DFT results

optB88-vdW gives a (101)-oriented surface of Ta5W4Al in P4/mmm (9.6 Å thick layer) a density of states within about 0.2 eV of the Fermi level of 0.748 states/eV per atom.
DFT (PBEsol) predicts that PtS2 in Pnnm has a density of states within about 0.4 eV of the Fermi level of 0.490 states/eV per atom.
hybrid DFT (HSE06) predicts that CaRh2GaGe in I4mm has a density of states within about 0.4 eV of the Fermi level of 0.329 states/eV per atom.
DFT (PBEsol) predicts that Ga6Sn in P4/nbm has a lattice constant a of 5.766 Å, a lattice constant c of 8.150 Å, a density of 6.584 g/cm³, a mean distance to the nearest neighbour of 2.701 Å and a shortest distance between two atoms of 2.546 Å.